When the (110) surface of MgZr2Pt [P4mm] (11.7 Å film) is calculated with r2SCAN+SOC (remark: doubtful: it includes the strain energy of another functional's geometry), the surface energy is 1.54 J/m2.

When a Ge atom occupying a Tl lattice site in NaPdTl2F6 [I4/mmm] (substitution level 1/6) is calculated with hybrid DFT (HSE06) (remark: doubtful: the cell isn't fully relaxed), the substitution energy is -2.83 eV.

When CsRbSb2S4 [C2] is calculated with PET-OMat-S+D3(BJ) (machine-learned potential) (remark: without LO-TO splitting), the top optical phonon is 332 cm-1.

When In2AlGa3N2As4 [P1] is calculated with PET-OMat-S (machine-learned potential), the bulk modulus is 72 GPa.

We ran DFT (PBEsol) on Sn substituting for Ge (5-fold site) in Y2Cu4AlGe3 [C222] (1 in 9) and found that its density of states within about 0.4 eV of the Fermi level is 0.320 states/eV per atom.

When LaScAl4 [F-43m] is calculated with SevenNet-0 (machine-learned potential), the bulk modulus is 78 GPa.

When In2Ga2PAs3 [Amm2] is calculated with DFT (r2SCAN), the calculated widest gap near the Fermi level is 0.486 eV and the calculated gap between filled and empty levels is 0.486 eV.

When ZrW4Mo5(101) [P4/mmm] (film 12.4 angstroms in thickness) is calculated with r2SCAN+SOC, the surface energy is 3.43 J/m2.

When the (100) surface of PbSn4SeTe4 [I4/mmm] (4.4 Å film) is calculated with rev-vdW-DF2, the electron affinity is 3.77 eV.

We ran DFT (r2SCAN) on Cd4HgS5 [Imm2] and found that its calculated band gap is 1.10 eV.

We ran r2SCAN+D3(BJ) on neutral H in an interstitial position in Cs2AgCl3 [Pnma] (vs. pure elements, 48 atoms/cell) (remark: doubtful: it includes the strain energy of another functional's geometry) and found that its defect formation energy is 1.48 eV.

We ran hybrid DFT (HSE06) on neutral antisite Ni on the Al sublattice (next to 6 Ni) in Hf2PdNi3Al2 [P3m1] (vs. pure elements, 32 atoms/cell) (remark: doubtful: it includes the strain energy of another functional's geometry) and found that its defect formation energy is 1.87 eV.

We ran DFT (PBEsol) on SrCa2Au3 [P4/mmm] and found that its density of states within about 0.2 eV of the Fermi level is 0.646 states/eV per atom, its shear modulus (Hill average) is 22.58 GPa, its Young's modulus (Hill average) is 59.42 GPa, its elastic constant C11 is 79.46 GPa, its elastic constant C12 is 39.20 GPa and its elastic constant C13 is 42.46 GPa.

When MgLa2Co2(100) [P4/mbm] (film 10.9 angstroms in thickness) is calculated with rVV10, the work function is 2.56 eV.

We ran DFT (r2SCAN) on Pb4SnSe5(100) [C2/m] (film 18.6 angstroms in thickness) and found that its surface energy is 0.37 J/m2.

We ran PBEsol+SOC on Fe4GaAl5(110) [P4/mmm] (film 4.1 angstroms in thickness) and found that its surface energy is 1.72 J/m2.

We ran DFT-LDA on UPd2Ge2(100) [I4/mmm] (film 8.2 angstroms in thickness) (remark: not the ground state; doubtful: the result may have an error that comes from the set-up or the analysis) and found that its largest spin moment on one atom is 2.372 μB.

We ran DFT (PBEsol) on Pt2Co3Cu3 [C222] (remark: doubtful: the cell and its end members may not have kept one structure) and found that its energy of mixing from PtCu3 and PtCo3 in the I4/mmm structure is 105.5 meV/atom.

We ran hybrid DFT (HSE06) on SrZrPt2(110) [P4/mmm] (film 12.0 angstroms in thickness) and found that its calculated band gap is 0.00 eV.

When HfTa2NbC4 [R3m] is calculated with PET-OMAD-S (machine-learned potential) (remark: without LO-TO splitting), the top optical phonon is 694 cm-1.

When Sc2Fe2CSn2 [C2/m] is calculated with DFT (PBEsol), the net moment is 0.25 μB/atom.

When Cd substituting for Ga in Ba2Au6ZnGa [R-3m] (1 in 4) is calculated with DFT (r2SCAN), the substitution energy is 0.90 eV.

We ran hybrid DFT (HSE06) on Au3Al2(0001) [R-3m] (film 10.3 angstroms in thickness) (remark: doubtful: it includes the strain energy of another functional's geometry) and found that its surface energy is 0.86 J/m2.

We ran DFT (PBEsol) on the neutral Ni vacancy in Pd3NiS4 [P42/m] (simulation box of 32 atoms) (remark: doubtful) and found that its net spin moment of the cell is 0.312 μB and its largest spin moment on one atom is 0.031 μB.